We ran DFT (PBE) on AuCd (space group P-6m2) (remark: doubtful: it includes the strain energy of another functional's geometry) and found that its formation enthalpy is -0.11 eV per atom. In experiments on AuCd (phase not stated), the formation enthalpy is -9.28 kcal/mol (298.15 K).
We ran rev-vdW-DF2 on Ni2SSe (space group #99) and found that its formation enthalpy is -0.30 eV per atom.
When PbSc4Te7 (space group #164) is calculated with PET-OMAD-S (machine-learned potential) (remark: doubtful: it includes the strain energy of another functional's geometry), the formation enthalpy is -1.03 eV per atom.
We ran DFT-LDA on CoNi3Ge2Si2 (space group Pmm2) (remark: doubtful: it includes the strain energy of another functional's geometry) and found that its formation enthalpy is -0.31 eV per atom.
When Ni2AlAsO6 (space group #63) is calculated with PBE+U, the formation enthalpy is -1.77 eV per atom.
When SnMgSTe (space group #31) is calculated with rev-vdW-DF2, the formation enthalpy is -0.82 eV per atom.
When AuMg (space group P63/mmc) is calculated with DFT (PBEsol), the formation enthalpy is -0.45 eV per atom.
We ran PET-OMat-S (machine-learned potential) on Mg3Cd3Zn2S8 (space group #12) and found that its formation enthalpy is -0.83 eV per atom.